Simulation summary

- MgCdPI [P3m1]: DFT (LDA) (remark: doubtful) directionally averaged hole effective mass (harmonic mean) 0.109 m_0
- Pb4Mg4S7Se [Cm], +1% (100) biaxial strain, out-of-plane dimension fixed: DFT-PBEsol directionally averaged hole effective mass (harmonic mean) 0.401 m_0, energy difference ΔE with respect to the unstrained lattice 1.308 meV atom⁻¹, mean in-plane stress σ_∥ (positive = tensile) 0.823 GPa